Calculated properties

Within PBEsol, cubic MgAg2In (Fm-3m, cubic) is found to have a lowest optical phonon at the zone centre (negative if imaginary) of 92.53 cm⁻¹.
Within MACE-MPA-0 (machine-learned potential), paraelectric hexagonal YGaO3 is found to have a lowest optical phonon at the zone centre (negative if imaginary) of 80.24 cm⁻¹.
rhombohedral ordered Cd0.25Zn0.75S0.75Se0.25 (R3m, rhombohedral) (under uniaxial strain of -0.5% in the [0001] direction) was studied in PBEsol, where its lowest optical phonon at the zone centre (negative if imaginary) equals 60.29 cm⁻¹, its mean electronic relative permittivity equals 6.504 and its long-wavelength refractive index (mean over directions) equals 2.550.
Within MACE-MPA-0 (machine-learned potential), fluorite-type CoSi2 (Fm-3m) (+3% uniaxial strain along [110]) is found to have a lowest optical phonon at the zone centre (negative if imaginary) of 286.5 cm⁻¹.
ZrSe2 (P-3m1) (-2% uniaxial strain along [1-100]) was studied in LDA, where its lowest optical phonon at the zone centre (negative if imaginary) equals 109.8 cm⁻¹.
ScGaAlInO6 (R3) (+0.75% uniaxial strain along [0001]) was studied in SevenNet-0+D3(BJ) (machine-learned potential), where its lowest optical phonon at the zone centre (negative if imaginary) equals 146.1 cm⁻¹.
Within PBEsol, anatase-type tin dioxide is found to have a lowest optical phonon at the zone centre (negative if imaginary) of 142.7 cm⁻¹ and a mean electronic relative permittivity of 4.189. Experiment gives SnO2 (rutile, P42/mnm) an electronic permittivity of 4.
trigonal W5MoN6 (P3m1, trigonal) was studied in PET-OMAD-S (machine-learned potential), where its lowest optical phonon at the zone centre (negative if imaginary) equals 37.51 cm⁻¹.